{"formula": "HfSnTe4", "sg": "#74", "xc": "AM05", "DOS near EF (about ±0.4 eV) [states/eV per atom]": 0.532}
{"formula": "LaPtGe", "sg": "#109", "xc": "PBEsol", "DOS near EF (about ±0.2 eV) [states/eV per atom]": 0.635}
{"formula": "ordered HgS0.5Se0.5", "sg": "#26", "xc": "PBEsol", "remark": "without LO-TO splitting", "maximum zone-center phonon frequency (no LO-TO splitting) [1/cm]": 259}
{"formula": "MnVAs2Br2", "sg": "#6", "case": "under 0.5 GPa pressure", "xc": "PBEsol", "mean atomic volume [Å³ per atom]": 20}
{"formula": "AgIn2Sn2", "sg": "#42", "xc": "PBEsol", "mean atomic volume [Å³ per atom]": 24}
{"formula": "Pb2HfSnO6", "sg": "#25", "case": "+1.6% uniaxial deformation along [100], cell otherwise fixed", "xc": "HSE06@PBE", "calculated direct gap Eg,dir [eV]": 3.635}
{"formula": "ordered PdNiGe0.5Si1.5", "sg": "#6", "case": "under +3% shear between [010] and [100]", "xc": "PBE", "DOS near EF (about ±0.2 eV) [states/eV per atom]": 0.299, "strain energy [meV atom⁻¹]": 3.500, "shear stress [GPa]": 2.654}
{"formula": "ordered KSn0.5Ge0.5Cl3", "sg": "#123", "xc": "PET-MAD-S 1.6 (machine-learned potential)", "remark": "without LO-TO splitting", "maximum zone-center phonon frequency (no LO-TO splitting) [1/cm]": 245}
{"formula": "SnSiO4", "sg": "C2/m", "xc": "r2SCAN", "mean atomic volume [Å³ per atom]": 19}
{"formula": "Fe13Co3", "sg": "#123", "case": "-1.5% (001) biaxial strain", "xc": "PBE", "DOS near EF (about ±0.4 eV) [states/eV per atom]": 0.666, "DOS spin polarization near EF [%]": -1.99, "largest local spin magnetic moment μ_spin [μ_B]": 2.593, "strain energy [meV atom⁻¹]": 3.598, "mean in-plane stress σ∥ (positive = tensile) [GPa]": -3.548}
{"formula": "MgSnS2", "sg": "#123", "xc": "revPBE+D3(BJ)", "ΔEf [eV/atom]": -1.0}
{"formula": "TaWO4", "sg": "#65", "xc": "PBE", "remark": "without LO-TO splitting", "maximum zone-center phonon frequency (no LO-TO splitting) [1/cm]": 674}
{"formula": "B33 CuZr", "xc": "r2SCAN", "DOS near EF (about ±0.2 eV) [states/eV per atom]": 0.895, "average electron speed at the Fermi level [10⁵ m/s]": 2.485, "total-energy difference E − E_Cm [meV atom⁻¹]": 10.44}
{"formula": "ScTeCl", "case": "sheet, uniaxial strain of +2% parallel to the shortest primitive vector, no Poisson relaxation", "xc": "HSEsol", "calculated direct gap Eg,dir [eV]": 2.991}
{"formula": "In3GaSb4", "sg": "R3m", "xc": "PET-MAD-S 1.6 (machine-learned potential)", "mean atomic volume [Å³ per atom]": 34}
{"formula": "MnPtGa", "sg": "#194", "case": "-2.4% (0001) biaxial strain", "xc": "LDA", "out-of-plane strain ε⊥ for the (0001) orientation [%]": 1.960}